DFT results

formula; space group; case; method; remark; result
monoclinic copper lead oxide Cu2PbO2; C2/c; +1.12% shear strain between [001] and [010]; PW91; -; "strain energy per atom 0.069 meV per atom; τ_shear 0.129 GPa"
monoclinic SnGeSi10; Cm; -1.2% biaxial strain in the (001) plane; GFN1-xTB (tight binding); -; "strain energy per atom 3.391 meV per atom; mean in-plane stress (negative in compression) -1.989 GPa"
rhombohedral Mo-Co-Al compound MoCoAl10; R-3; +2.4% biaxial strain in the (0001) plane, other dimensions held; EAM (force field); doubtful: it relaxed to a cell whose proportions differ from the given one's by over 8%; "strain energy per atom 10.62 meV per atom; mean in-plane stress (negative in compression) 4.005 GPa"
boron nitride; -; nanosheet, +1% biaxial strain in its plane; DFT-PBE; -; "strain energy per atom 5.826 meV per atom; average in-plane stress σ_2D (+ tensile, − compressive) 3.386 N/m"